Computed values

Compound; Space group; System; Theory; Result
GeSb2SeTe3; -; sheet, +3.6% uniaxial strain in its plane, at right angles to a shortest lattice vector; PBE0@PBE; calculated electronic band gap 1.33 eV
Ta2WCN2; Pm; [001] axis strained uniaxially by +1.2%; optB88-vdW; density of states N(E) averaged over approximately EF ± 0.2 eV 0.147 states/eV per atom